First-principles data

## amorphous Ga2O3, O atom (bonded to 3 Ga; 3.77 Å from the defect) (the higher in coupling of 2 such) at interstitial H (charge +1; as a hydroxyl; nearest metals Ga at 2.5 Å, Ga at 2.7 Å, Ga at 2.8 Å, Ga at 2.8 Å and Ga at 2.8 Å)
LAK on r2SCAN geometries results
remark: such values missed their lab check; a learned potential made the glass
¹⁷O C_Q: 5.89 MHz

## clean (110) surface of molybdenum, reaction MoOCl4 → MoOCl3* + Cl* at a full inhibitor layer of 3-hexyne (bound by hexyne → C6H9* + ½ H2; 3.3 per nm²), less one molecule per cell,, surface cell area 1.54 nm², p = 10 Pa
transition-state theory on optB88-vdW//r2SCAN+rVV10 results
remark: not checked against measurements; an upper limit; with estimated vibrations
log10 of the reactive sticking probability at 400 °C: 0.0

## wurtzite GaN with Ca on 12.5% of the cation sites and Zr on 12.5% of the cation sites, stress-free, one quasi-random Ga36Ca6Zr6N48 cell
r2SCAN+rVV10 results
effective coordination number of gallium: 3.9
average length of bonds to Ga: 1.958 Å
effective coordination number of zirconium: 4.0
average length of bonds to Zr: 2.070 Å
effective coordination number of calcium: 4.0
average length of bonds to Ca: 2.276 Å

## clean (0001) surface of ruthenium, reaction HfCp(NMe2)3 → C11H22HfN3* + H* (by C-H scission; HfCp(NMe2)3 = (cyclopentadienyl)tris(dimethylamido)hafnium) at a full inhibitor layer of trichloro(propyl)silane (bound by Si(nPr)Cl3 → SiC3H7Cl* + 2 Cl*; 1.3 per nm²), less one molecule per cell,, surface cell area 1.57 nm², p = 10 Pa
transition-state theory on optB88-vdW//r2SCAN+rVV10 results
remark: not checked against measurements; the inhibitors move aside, over an unknown barrier; with estimated vibrations
Arrhenius Ea of the reaction from the adsorbed state at 250 °C: 0.46 eV
base-10 logarithm of the unimolecular rate constant from the adsorbed state in s⁻¹ at 250 °C: 8.7
log10 of the back-reaction rate constant in s⁻¹ at 250 °C: 5.1
log10 of the reactive sticking probability at 250 °C: 0.0

## Si(100)-(2×1), with one H on each dimer atom, O atom (bonded to 2 Si of the surface) of reacted RuO4 (split into O2Ru (on Si) and 2 × O (on Si)), coverage 0.85 per nm²
PBEsol ΔSCF on r2SCAN+rVV10 geometries results
remark: its lab check passed, but had no case like this; other products may be lower
O 1s core-electron binding energy (CEBE) from the adsorbate-free substrate's vacuum level on a scale anchored to one measured line: 535.86 eV

## monoclinic HfO2, Hf self-interstitial (Hf_i), charge +1, spin 1/2, about C1 symmetry, nucleus: O with 5 Hf at 2.15 to 2.47 Å and 1 O at 2.43 Å, 2.47 Å from the atom with the most spin
r2SCAN on HSE06 geometries results
e²qQ/h for ¹⁷O: -2.19 MHz
site spin magnetisation (Voronoi-cell integration): 0.014 electrons

## interstitial H near a-SiO2 on a-InGaZnO4, model 2, z = 3.5 Å into a-InGaZnO4 (z = 0 at interface 2), nearest bonded atoms 1 O at q = +1, 1 Ga and 1 In at q = -1, εF = ε_VBM of a-InGaZnO4, μ set by molecular H2
HSE06 results
remark: one site in one model; not converged with the cell's size; not checked against measurements
formation energy (q = -1): 3.80 eV

## gas-phase reaction BiMe2(SMe) → BiMe2 + SMe
r2SCAN-D4//PBE0-D3(BJ) results
remark: not checked against measurements
BDE at 298 K: 216.7 kJ mol⁻¹

## normal spinel MgAl2O4, N incorporated on the O sublattice (N_O)
r2SCAN results
remark: the spin is unsure
on-site magnetic moment of N in the +4 charge state, integrated over the PAW sphere: 0.45 μB
on-site magnetic moment of N in the +2 charge state, integrated over the PAW sphere: 0.54 μB
on-site magnetic moment of N in the +1 charge state, integrated over the PAW sphere: 1.04 μB
on-site magnetic moment of N in the 0 charge state, integrated over the PAW sphere: 0.51 μB

## non-crystalline In–Ga–Zn oxide with [In]:[Ga]:[Zn] = 4:2:3, Zn atom (bonded to 4 O at 1.89 to 2.00 Å), quenched sample no. 4, free of defects
LAK on r2SCAN geometries results
remark: such values missed their lab check; a learned potential made the glass
C_Q (e²qQ/h) of ⁶⁷Zn: 37.1 MHz

## one He atom on free-standing monolayer 1H-WS2 with two S vacancies, one in each face and as close as they can be
r2SCAN+rVV10 results
remark: r2SCAN+rVV10 missed its lab check on the few such cases measured
physisorption energy (negative if bound): -0.021 eV

## the gas-phase dissociative ionization e⁻ + CHI → CI⁺ + H + 2 e⁻
PBE0-D3(BJ)//ωB97X-D3(BJ) results
remark: a ground state's spin is unsure
thermochemical threshold Eth(0 K): 12.07 eV

## isolated neutral Fe–Os atom pair, in the lowest electronic state located
scalar-relativistic r2SCAN results
highest occupied one-electron energy level at an internuclear separation of 0.7 Å: -4.87 eV
highest occupied one-electron energy level at an internuclear separation of 0.8 Å: -4.60 eV
highest occupied one-electron energy level at an internuclear separation of 0.9 Å: -4.52 eV
highest occupied one-electron energy level at an internuclear separation of 1 Å: -4.42 eV
highest occupied one-electron energy level at an internuclear separation of 1.1 Å: -3.72 eV
highest occupied one-electron energy level at an internuclear separation of 1.2 Å: -3.80 eV

## a-In-Ga-Zn-O (In:Ga:Zn = 4:1:1) containing an O_i defect, at a site where it rests at charge 0 as a peroxide ion, with O bonded to Zn at 2.08 Å, In at 2.16 Å, and O bonded to In at 2.18 Å, In at 2.31 Å, Zn at 2.36 Å
r2SCAN results
remark: a learned potential made the glass; not checked against measurements, and a related check on crystals missed; a single hole may be bound too weakly; one site in one model
effective U parameter (correlation energy): -0.48 eV

## 4H-SiC (P63mc), F incorporated on the C sublattice (F_C), 4H polytype, charge 0, spin 1/2, on the quasi-cubic site of C, about Cs symmetry, nucleus: Si with 4 C at 1.88 to 1.89 Å, 4.93 Å from the atom with the most spin, mean of 2 alike
DD-PBE0 on HSE06 geometries results
site spin magnetisation (Voronoi-cell integration): 0.008 electrons

## polar orthorhombic (Pca21) ZrO2 with Gd on 3.12% of the cation sites and Ta on 3.12% of the cation sites, stress-free, one quasi-random Zr30GdTaO64 cell, uniform polarization reversal with the polar and spacer layers swapping roles
HSE06 on r2SCAN+rVV10 geometries results
remark: the band's highest image may be no saddle; another path to the same state is lower; 4f levels left out
calculated Eg (at the transition state): 5.86 eV

## gas-phase dissociative ionization e⁻ + nPrOH → CH2CH2OH⁺ (rearranged) + CH3 + 2 e⁻, parent molecule: 1-propanol
r2SCAN-D4//ωB97X-D3(BJ) results
thermochemical threshold Eth(0 K): 9.88 eV

## (111)-oriented CoSi2 with a bare surface ending in the atomic planes Si, Co, Si, Cl atom (in Cl3Ge; bonded to Ge; one of 2 alike) of reacted GeCl4 (split into Cl3Ge (on Co and Si) and Cl (on Co and Si)), at a coverage of 0.91/nm²
RPBE ΔSCF on r2SCAN+rVV10 geometries results
remark: not checked against measurements; other products may be lower
Cl 2p3/2 core-electron binding energy shift (ΔCEBE) relative to Cl bound to Ge in an isolated GeCl4 molecule once the adsorbate-free substrate's work function is added: -2.84 eV

## an isolated pair of neutral Cr and Sr atoms, lowest electronic state found, relative to the separate atoms
scalar-relativistic LDA results
remark: not checked against measurements
pair interaction energy at an interatomic distance of 2 Å: 1.277 eV
pair interaction energy at an interatomic distance of 2.2 Å: 0.574 eV
pair interaction energy at an interatomic distance of 2.4 Å: 0.023 eV
pair interaction energy at an interatomic distance of 2.6 Å: -0.494 eV
pair interaction energy at an interatomic distance of 2.8 Å: -0.758 eV

## a single Pt adatom on Ta(110), unreacted with the surface
PBEsol results
remark: the same calculation in r2SCAN+rVV10 missed its lab check; the program warned about an electronic state
single-atom adsorption strength relative to the gas-phase atom (higher = more strongly bound): 7.66 eV

## gas-phase conversion of WOCl4 to WO(NH2NH)Cl3 via protonolysis by N2H4 with release of HCl
transition-state theory with Eckart tunneling on PW6B95-D3(BJ)//ωB97X-D3(BJ) results
remark: the same calculation in ωB97M-V missed its lab check on rates; overstated, as the saddle lies below the reactants
log10 k at 100 °C (high-pressure limit, k in cm³ molecule⁻¹ s⁻¹): -14.1
log10 k at 200 °C (high-pressure limit, k in cm³ molecule⁻¹ s⁻¹): -14.2
log10 k at 300 °C (high-pressure limit, k in cm³ molecule⁻¹ s⁻¹): -14.3
log10 k at 400 °C (high-pressure limit, k in cm³ molecule⁻¹ s⁻¹): -14.3

## gas-phase dissociative ionization e⁻ + GaH3(SMe2) → GaH2(SMe2) + H⁺ + 2 e⁻
ωB97M-V//ωB97X-D3(BJ) results
remark: not checked against measurements
thermochemical threshold Eth(0 K): 16.94 eV

## the reaction C2H5* → CH3* + CH2* on Si-terminated NbSi2(10-12)
rev-vdW-DF2 results
remark: not checked against measurements
ΔE_rxn (species adsorbed separately): -0.17 eV

## the aqueous cleavage of the Ge-H bond of GeH(GeH3)2-H (a cluster model of germanium) by HF, 6 further explicit waters, etchant at 1 mol/L, direct path with no adduct
r2SCAN-D4/SMD//B3LYP-D4 results
remark: this method missed its lab check
ΔGRC relative to isolated reactants (T = 25 °C): 29.3 kJ mol⁻¹
Gibbs free energy of activation for Ge–F bond formation, Ge–H bond cleavage and H transfer at 25 °C relative to the separated reactants: 122.9 kJ mol⁻¹
relative Gibbs energy of the post-reaction complex (25 °C, separated reactants as zero): 28.0 kJ mol⁻¹

## InGaZnO4 (amorphous, low density, 4.75 g/cm³), Zn atom (bonded to 4 O; 2.85 Å from the defect) at an O vacancy (charge 0; the missing O was bonded to 1 In, 1 Ga and 1 Zn; nearest metals In at 1.5 Å, Zn at 1.7 Å, Ga at 2.7 Å, Zn at 2.9 Å and Zn at 3.5 Å)
r2SCAN results
remark: such values missed their lab check; a learned potential made the glass; includes a lasting rearrangement of the glass
C_Q (e²qQ/h) of ⁶⁷Zn: 22.5 MHz
quadrupolar asymmetry: 0.72

## gas-phase oxidative addition of SiH2Cl2 to Ni(PF3)3 to form NiH(SiHCl2)(PF3)3
r2SCAN-D4//ωB97X-D3(BJ) results
remark: the same calculation in ωB97M-V missed its lab check on transition metals' reaction enthalpies; the bond is only partly broken in the product
molar reaction enthalpy ΔrH at T = 298 K: -89.4 kJ mol⁻¹

## C2H6/amorphous SiO2 adsorption system, dried surface with strained, exposed silicon and 1.4 free OH per nm², intact molecule, surface coverage 0.69 nm^-2
RPBE-D3//r2SCAN+rVV10 results
remark: the same calculation in r2SCAN+rVV10 missed its lab check; one small patch, and a learned potential made the glass; the surface is metastable, as it has a lower form
adsorption energy (negative if bound): -0.32 eV

## reaction Ti(CH3)(Cp)* → Ti(CH3)* + (Cp)* on Si-terminated C49-TiSi2(021) (axes a < c < b)
rev-vdW-DF2 results
remark: this method missed its lab check; a much lower path may exist; DFT didn't follow the whole path
transition-state energy relative to the adsorbed reactant: 1.66 eV

## non-crystalline In–Ga–Zn oxide with [In]:[Ga]:[Zn] = 1:2:1, Ga atom (bonded to 5 O; 3.85 Å from the defect) at interstitial H (charge -1; as H on metal; nearest metals Ga at 1.7 Å, Zn at 1.7 Å, Ga at 2.5 Å, Zn at 2.7 Å and Ga at 3.0 Å)
LAK on r2SCAN geometries results
remark: such values missed their lab check; a learned potential made the glass; usually not the lowest form at this charge; includes a lasting rearrangement of the glass
gallium-71 quadrupolar coupling C_Q: -10.6 MHz

## Pt (Fm-3m), substitutional Te on the Pt site at the (111) intrinsic stacking fault
r2SCAN results
remark: this method missed its lab check
Δγ per 1% of sites (dilute random solution estimate): -15.2 mJ/m²

## InP, Be incorporated on the In sublattice (Be_In), net charge -1 per defect, number density 1 x 10^20/cm^3, scattering by free charge carriers excluded
PBEsol (partly with r2SCAN force constants) + T-matrix and Boltzmann transport results
remark: the same calculation in r2SCAN missed its lab check on dopants that give free carriers
lattice thermal conductivity κL at room temperature in the mass-only approximation for defect scattering: 28.6 W/(m K)

## single Rh adatom at an Sb-substituted B-type step of Rh(111), with every second edge atom replaced by Sb
transition-state theory on PBEsol results
remark: the same calculation in r2SCAN+rVV10 missed its lab check on barriers; the adatom is metastable, as it's lower once it enters or rearranges the surface; the added element's arrangement is assumed; the prefactor is assumed, and may be tenfold off
step-edge exchange rate per path for adatom descent at 25 °C: 3.9e+06 s⁻¹
step-edge exchange rate per path for adatom descent at 100 °C: 5.6e+07 s⁻¹
step-edge exchange rate per path for adatom descent at 250 °C: 1.1e+09 s⁻¹
step-edge exchange rate per path for adatom descent at 400 °C: 6.1e+09 s⁻¹